GaSb (F-43m), Sb primary knock-on atom (PKA), E_PKA = 15.7 eV, one run, T = 0 K, 144 atoms, CN = 4 (Ga), initial velocity ≈3° off [110] and 33° off the PKA→bonded neighbor vector, impact parameter b = 0.2 Å to Sb 4.3 Å ahead
functional: r2SCAN molecular dynamics
ΔE_pot at 864.79 fs (relative to the pristine crystal): 6.84 eV
ΔE_pot at 1292.29 fs (relative to the pristine crystal): 6.49 eV

InGaZnO4, O primary knock-on atom (PKA), layered, Ga/Zn-ordered structure, axes b < a < c, bonded to 3 In and 1 Zn, 182-atom cell at 0 K, kicked about 3° off [001], 60° from pointing at a bonded neighbour, on a line that passes 1.7 Å from the Zn atom 4.1 Å ahead, one trajectory after a recoil of 14.3 eV
functional: r²SCAN
remark: not checked against measurements; may be off, as a trajectory didn't conserve energy well
highest potential energy of any trajectory frame, referenced to the ideal crystal: 11.36 eV

Si2N2O, Si primary knock-on atom (PKA), sinoite-type, a > b > c, 3 N + 1 O coordinated site, 200 atoms, T = 0 K, recoil ~3° off a bond line and tilted toward that bonded atom, 3° off the closest bond, 97° to the c axis, passing 0.1 Å from the O atom 1.6 Å ahead, one run with a 32.6 eV recoil
functional: r2SCAN molecular dynamics
ΔE_pot at 3.76 fs (relative to the pristine crystal): 11.80 eV
ΔE_pot at 5.34 fs (relative to the pristine crystal): 14.73 eV
ΔE_pot at 7.78 fs (relative to the pristine crystal): 11.74 eV
ΔE_pot at 10.8 fs (relative to the pristine crystal): 12.57 eV
ΔE_pot at 16.1 fs (relative to the pristine crystal): 12.54 eV
ΔE_pot at 24.28 fs (relative to the pristine crystal): 15.41 eV